gaseous MgCl(NiPr2), name: chloro(diisopropylamido)magnesium by r²SCAN-D4//ωB97X-D3(BJ) (remark: not checked against measurements) -> vertical ionization energy 7.34 eV, adiabatic ionization energy 7.09 eV, EA_ad 0.63 eV, VDE (anion) 1.60 eV
MoSi2 [I4/mmm], B migration by the interstitial mechanism by RPBE on rescaled r²SCAN geometries (remark: not checked against measurements) -> Em along [001] (no ZPE) 2.03 eV, energy barrier for [001] diffusion with zero-point vibrational energy from r2SCAN 2.00 eV